triclinic Al₂TeSeAt₂ (P1̄) | HISS (remark: doubtful: it includes the strain energy of another functional's geometry) | energy of mixing from AlSeAt and AlTeAt in the C2/m structure 1.013 meV/atom